Computed values

compound  symmetry  functional  reflectivity (450 nm) [%]  reflectivity (550 nm) [%]  reflectivity (633 nm) [%]  reflectivity (650 nm) [%]
LaPtAs  I41md  r2SCAN  38  42  40  39